Simulation summary

- monoclinic MnN4PrZn3 (P21/m): DFT (r2SCAN) (remark: 4f moments left out) largest local moment 2.85 μ_B, magnetic polarization J 0.00 T, abs(P(EF)) 0.00 %
- BaIn2BiSb (Pnma): r2SCAN+rVV10 cell volume per atom 34.0 Å3/atom